Calculated properties

According to TASK on r²SCAN geometries, InGaZnO$_4$ (R3m) doped with strontium to 7.7×10²⁰ atoms/cm³ (6.25% of the zinc sites) (crystal with separate Ga and Zn layers, neutral dopants in a periodic supercell, undoped r2SCAN lattice parameters, C$_s$ site symmetry, without SOC) (remark: the same calculation in HSE06 missed its lab check) has a theoretical doping-induced band gap change between the host-like band edges of 0.082 eV.
According to RPBE + harmonic transition-state theory on rescaled r²SCAN geometries and vibrations, interstitial C (C$_{i}$) diffusion in tungsten disilicide [#139] ([001] direction, where diffusivity is lowest) (remark: not checked against measurements; most of the impurity would be trapped at vacancies, so a measured diffusivity would be lower) has a common logarithm of the diffusion constant in m² s⁻¹ at 100 °C of -20.8, a common logarithm of the diffusion constant in m² s⁻¹ at 400 °C of -14.3, a common logarithm of the diffusion constant in m² s⁻¹ at 800 °C of -11.2, an Arrhenius activation energy E$_a$ of diffusion at 400 °C of 1.09 eV and a common logarithm of the diffusion frequency factor D₀ in m²/s at 400 °C of -6.1.
According to RPBE//r²SCAN+rVV10, the reaction O(surface) + F2(g) → 2 F(surface) + 1/2 O2(g) on rearranged form of fluorinated hexagonal La2O3(0001), with F, after replacing 1.7 O per nm² by 2 F each (1.20 nm² cell) (remark: not checked against measurements) has a mean reaction energy between zero coverage and this coverage of -4.49 eV.
At the r²SCAN+rVV10 level, the reaction O-TaCl4* + H2O → O-TaCl3(OH)* + HCl (co-reactant's ligand exchange; following O-H* + TaCl5 → O-TaCl4* + HCl; the grafted Ta is bonded to two O of the surface) on hydroxylated monoclinic HfO2(-111), with 2.3 terminal OH and 2.3 bridging OH per nm² (1.31 nm² cell) (remark: the reference surface relaxed to a lower form; the surface rearranged as it relaxed) shows a theoretical E$_{gap}$ (thin slab, incl. surface states, before reaction) of 3.35 eV and a theoretical post-reaction bandgap of the thin slab with surface states included and any volatile product desorbed of 3.71 eV.